At the OFR2 level, InBi3S2Te4 (space group R3m, No. 160) shows a computed band gap E_g of 0.3 eV.